First-principles data

A neutral Pt-on-Hf antisite in B33 HfPt in Cmcm (24-atom cell) was studied in r²SCAN, where its avg. 1NN radial relaxation around the defect (+ outward, − inward) equals 0.021 Å and its largest displacement of a host atom equals 0.155 Å.